compound & system & method & remark & initial-state EB(defective) − EB(pristine) for Si 2p, averaged over 2 atoms 1.6 Å from the defect center [eV] & initial-state EB(defective) − EB(pristine) for Si 2p, averaged over 2 atoms 2.8 Å from the defect center [eV] & Si 2p EB(defective) − EB(pristine) in the initial-state picture for an atom 3.1 Å from the defect centre [eV] & Si 2p EB(defective) − EB(pristine) in the initial-state picture for an atom 3.2 Å from the defect centre [eV] & initial-state Si 2p core-level binding-energy shift relative to the perfect crystal (single atom 3.4 Å from the defect center, lower value of the 2 inequivalent sites at that distance) [eV] & initial-state ΔEB(Si 2p) w.r.t. perfect crystal (avg. of 2 atoms at r = 3.4 Å from defect center, higher-valued of 2 site types at this r) [eV] \\
\hline
diamond cubic Si & Nᵢ center, in the q = -1 charge state & DFT-r2SCAN & such values missed their lab check; one k-point can split like atoms by about 0.3 eV; the frozen core may make Si's shifts 10 to 20% too large & -0.88 & -0.60 & -0.58 & -0.57 & -0.50 & -0.26 \\